Computed values

HfZr2O6 (P-3m1, #164) (under an applied pressure of 7.5 GPa) was studied in AM05, where its mean electron mass equals 0.83 m_e.
Pb3HgSTe3 (Pmm2, #25) was studied in DFT-LDA (remark: doubtful: the gap is so narrow that the bands may be inverted), where its mean electron mass equals 0.14 m_e.
AlAgKF5 (Pmmm, #47) (sheared by +2.25% between the [001] and [100] axes) was studied in DFT (PBE), where its mean electron mass equals 0.66 m_e.
ZnAl2P2I2 (P1) was studied in WC, where its mean electron mass equals 0.38 m_e.